DFT results

(112̄0) trigonal SrMgPt₂Si₂ surface (space group No. 164), 8.5 Å film | hybrid DFT (HSE06) (remark: doubtful: it includes the strain energy of another functional's geometry) | surface energy 1.07 J/m2
(110) rock salt LiI surface, 8.4 Å film | LDA (VWN) (remark: doubtful: it includes the strain energy of another functional's geometry) | surface energy 0.28 J/m2